## O diffusion along the Σ5 (001) twist grain boundary in bcc Mo
r2SCAN results
remark: this method missed its lab check
segregation energy from its most stable site in bulk Mo (negative if bound): -2.70 eV